Simulation summary

Task: estimate the DFT-r2SCAN result for the (001) surface of AuAg (Pmma) (5.0 Å film).
Answer: mean distance to the closest neighbouring atom 2.821 Å, film thickness t from the outermost nuclear positions 2.874 Å and min. internuclear distance 2.821 Å

Q: What does HSE06+D3 give for a 2D sheet of As2O3 (P21, No. 4) (thickness of 2 layers)?
A: The mean distance to the closest neighbouring atom is 1.782 Å, the geometric thickness (center to center of the outermost atoms) is 6.798 Å and the average layer-to-layer distance is 4.583 Å.

Task: estimate the rev-vdW-DF2 result for a 2D sheet of antimonselite (Sb2Se3) (thickness of 2 layers).
Answer: mean distance to the closest neighbouring atom 2.686 Å, geometric thickness (center to center of the outermost atoms) 11.35 Å and average layer-to-layer distance 6.056 Å

Task: estimate the DFT-PBEsol result for a (111)-oriented surface of RhNi3 (Pm-3m, No. 221) (thickness t = 8.2 Å).
Answer: mean distance to the closest neighbouring atom 2.485 Å, film thickness t from the outermost nuclear positions 6.187 Å and min. internuclear distance 2.478 Å

Q: What does DFT-r2SCAN give for a (100)-oriented surface of SrPdAgAs2 (P4/nmm, No. 129) (thickness t = 6.6 Å)?
A: The mean distance to the closest neighbouring atom is 2.679 Å, the film thickness t from the outermost nuclear positions is 4.991 Å and the min. internuclear distance is 2.437 Å.

Task: estimate the DFT-r2SCAN result for a (110)-oriented surface of Ca2GaSi (Amm2, No. 38) (thickness t = 8.9 Å).
Answer: mean distance to the closest neighbouring atom 2.768 Å, film thickness t from the outermost nuclear positions 7.523 Å and min. internuclear distance 2.417 Å

Q: What does DFT-r2SCAN give for a (10-10)-oriented surface of MoNi5 (P-62m, No. 189) (thickness t = 11.3 Å)?
A: The mean distance to the closest neighbouring atom is 2.442 Å, the film thickness t from the outermost nuclear positions is 9.999 Å and the min. internuclear distance is 2.392 Å.

Q: What does DFT-PBEsol give for a (100)-oriented surface of Gd2CoAl4Ge2 (I4/mmm, No. 139) (thickness t = 4.1 Å)?
A: The mean distance to the closest neighbouring atom is 2.578 Å, the film thickness t from the outermost nuclear positions is 2.513 Å and the min. internuclear distance is 2.384 Å.

Q: What does DFT-r2SCAN give for the (110) surface of Hf5Zn (P4/mmm) (8.9 Å film)?
A: The mean distance to the closest neighbouring atom is 2.910 Å, the film thickness t from the outermost nuclear positions is 6.732 Å and the min. internuclear distance is 2.815 Å.

Task: estimate the DFT-PBEsol result for a (101)-oriented film of Fe2Co4CGe2 (roughly 12 Å in thickness, a {111} face of the cubic parent, outermost cobalt substituted with platinum).
Answer: mean distance to the closest neighbouring atom 2.013 Å, geometric thickness (center to center of the outermost atoms) 11.27 Å and nearest-neighbour distance from a substitution site to the rest of the slab 2.049 Å

Q: What does DFT-r2SCAN give for a (11-20)-oriented surface of Pt3Cu (R-3m, No. 166) (thickness t = 8.2 Å)?
A: The mean distance to the closest neighbouring atom is 2.591 Å, the film thickness t from the outermost nuclear positions is 6.664 Å and the min. internuclear distance is 2.531 Å.

Task: estimate the DFT-r2SCAN result for a (100)-oriented surface of SrRhSn (P4/nmm, No. 129) (thickness t = 13.4 Å).
Answer: mean distance to the closest neighbouring atom 2.777 Å, film thickness t from the outermost nuclear positions 11.99 Å and min. internuclear distance 2.567 Å

Q: What does DFT-PBEsol give for a (001)-oriented film of TaPd2 (≈12 Å thick, Pd → Ag substitution at the outermost Pd sites)?
A: The mean distance to the closest neighbouring atom is 2.751 Å, the geometric thickness (center to center of the outermost atoms) is 11.55 Å and the nearest-neighbour distance from a substitution site to the rest of the slab is 2.866 Å.

Task: estimate the DFT-r2SCAN result for a (110)-oriented surface of ZrRh5In4 (P4/mmm, No. 123) (thickness t = 4.6 Å).
Answer: mean distance to the closest neighbouring atom 2.703 Å, film thickness t from the outermost nuclear positions 2.699 Å and min. internuclear distance 2.610 Å

Task: estimate the DFT-r2SCAN result for a (101)-oriented surface of YB4 (P4/mbm, No. 127) (thickness t = 5.2 Å).
Answer: mean distance to the closest neighbouring atom 1.845 Å, film thickness t from the outermost nuclear positions 4.513 Å and min. internuclear distance 1.531 Å

Task: estimate the DFT-PBEsol result for the (100) surface of Rh3CuGa4 (I4/mmm) (4.0 Å film).
Answer: mean distance to the closest neighbouring atom 2.478 Å, film thickness t from the outermost nuclear positions 2.659 Å and min. internuclear distance 2.408 Å

Q: What does DFT-HSE06 give for a (110)-oriented surface of ordered Cd0.75Hg0.25Se (Pmc21, No. 26) (thickness t = 11.3 Å)?
A: The mean distance to the closest neighbouring atom is 2.603 Å, the film thickness t from the outermost nuclear positions is 10.79 Å and the min. internuclear distance is 2.541 Å.

Task: estimate the DFT-HSE06 result for a (010)-oriented surface of CaBiO3 (P21/c, No. 14) (thickness t = 12.0 Å).
Answer: mean distance to the closest neighbouring atom 2.101 Å, film thickness t from the outermost nuclear positions 10.92 Å and min. internuclear distance 1.950 Å

Q: What does r²SCAN+D3(BJ) give for a 2D sheet of Ti2Te2P (R-3m, No. 166) (1-layer)?
A: The mean distance to the closest neighbouring atom is 2.593 Å, the geometric thickness (center to center of the outermost atoms) is 6.284 Å and the unit-cell parameter a is 3.621 Å.

Q: What does DFT-r2SCAN give for a (100)-oriented surface of Sc2Co2Si (Immm, No. 71) (thickness t = 3.8 Å)?
A: The mean distance to the closest neighbouring atom is 2.319 Å, the film thickness t from the outermost nuclear positions is 2.303 Å and the min. internuclear distance is 2.155 Å.

Q: What does DFT-HSE06 give for a (100)-oriented surface of ordered Mg0.4Cd0.2Zn0.4Te (I-4m2, No. 119) (thickness t = 4.4 Å)?
A: The mean distance to the closest neighbouring atom is 2.650 Å, the film thickness t from the outermost nuclear positions is 3.471 Å and the min. internuclear distance is 2.572 Å.

Q: What does DFT-r2SCAN give for a (110)-oriented surface of LaYRhCu (F-43m, No. 216) (thickness t = 12.3 Å)?
A: The mean distance to the closest neighbouring atom is 2.854 Å, the film thickness t from the outermost nuclear positions is 10.46 Å and the min. internuclear distance is 2.646 Å.

Task: estimate the DFT-PBEsol result for a (100)-oriented surface of Au5Ag2Al (Pbam, No. 55) (thickness t = 5.6 Å).
Answer: mean distance to the closest neighbouring atom 2.634 Å, film thickness t from the outermost nuclear positions 4.366 Å and min. internuclear distance 2.535 Å

Task: estimate the DFT-r2SCAN result for the (0001) surface of Nb2Co3Zn2 (R-3m) (12.6 Å film).
Answer: mean distance to the closest neighbouring atom 2.452 Å, film thickness t from the outermost nuclear positions 11.30 Å and min. internuclear distance 2.415 Å

Task: estimate the DFT-PBEsol result for a (010)-oriented film of BiSb3Te6 (ca. 8 Å thick, in the ordered crystal's own setting, outermost Te sites occupied by Se).
Answer: mean distance to the closest neighbouring atom 2.826 Å, geometric thickness (center to center of the outermost atoms) 7.306 Å and nearest-neighbour distance from a substitution site to the rest of the slab 2.691 Å

Q: What does DFT-r2SCAN give for a (10-10)-oriented surface of ZrCuAl (P-62m, No. 189) (thickness t = 5.7 Å)?
A: The mean distance to the closest neighbouring atom is 2.531 Å, the film thickness t from the outermost nuclear positions is 4.316 Å and the min. internuclear distance is 2.481 Å.

Task: estimate the DFT-HSE06 result for a (010)-oriented surface of InGaTe3 (Cc, No. 9) (thickness t = 12.8 Å).
Answer: mean distance to the closest neighbouring atom 2.640 Å, film thickness t from the outermost nuclear positions 11.49 Å and min. internuclear distance 2.552 Å

Q: What does DFT-r2SCAN give for the (101) surface of Y5Sc4Rh4 (I4/m) (7.8 Å film)?
A: The mean distance to the closest neighbouring atom is 2.692 Å, the film thickness t from the outermost nuclear positions is 6.994 Å and the min. internuclear distance is 2.561 Å.

Q: What does DFT-r2SCAN give for the (0001) surface of V3Ru2Fe2 (R-3m) (17.7 Å film) (remark: doubtful)?
A: The mean distance to the closest neighbouring atom is 2.505 Å, the film thickness t from the outermost nuclear positions is 16.91 Å and the min. internuclear distance is 2.366 Å.

Task: estimate the DFT-r2SCAN result for a (110)-oriented surface of ZnInSn (F-43m, No. 216) (thickness t = 4.6 Å).
Answer: mean distance to the closest neighbouring atom 2.812 Å, film thickness t from the outermost nuclear positions 2.630 Å and min. internuclear distance 2.808 Å

Q: What does r²SCAN+D3(BJ) give for a 2D sheet of TaSn3SSe7 (Pm, No. 6) (thickness of 2 layers)?
A: The mean distance to the closest neighbouring atom is 2.627 Å, the geometric thickness (center to center of the outermost atoms) is 9.448 Å and the average layer-to-layer distance is 6.188 Å.

Task: estimate the DFT-PBEsol result for a (100)-oriented film of SrB2C2 (~8 Å thick ({110} of the parent tetragonal lattice), outermost B replaced by Ga).
Answer: mean distance to the closest neighbouring atom 1.803 Å, geometric thickness (center to center of the outermost atoms) 7.648 Å and nearest-neighbour distance from a substitution site to the rest of the slab 1.880 Å